Crystal; Space group; Functional; Shear modulus G [GPa]; E-modulus [GPa]
HBO2; P2_12_12_1; r2SCAN meta-GGA; 89; 198
LuNiO3; P2_1/c; r²SCAN+U; 92; 239
K4(S2)(CO3); P-6m2; r2SCAN meta-GGA; 11; 28
CsCuCoF6; C2/c; r²SCAN+U; 26; 68
SrMgAsF; P4/nmm; r²SCAN+rVV10; 34; 84
FeGa2Ge; P4_2/mnm; r2SCAN meta-GGA; 53; 138
CaMnZnP2; P3m1; r2SCAN meta-GGA; 49; 118
Mn2Al4Si5O18; Cccm; r²SCAN+U; 49; 131